Co(0001) (clean surface), surface Co atom (bonded to 9 Co, and to N of the adsorbate; 0.1 Å above the adsorbate-free surface's top heavy atom; one of 3 alike) beside the adsorbed product of the step NMe2* → NMe* + CH3* (earlier: NMe2 is adsorbed alone), surface coverage 1.19 nm⁻² by PBEsol ΔSCF on r²SCAN+rVV10 geometries (remark: its lab check passed, but had no case like this; the product may have lower forms; about the mean of a spin-split line) => Co 2p3/2 binding energy shift relative to the substrate peak -0.04 eV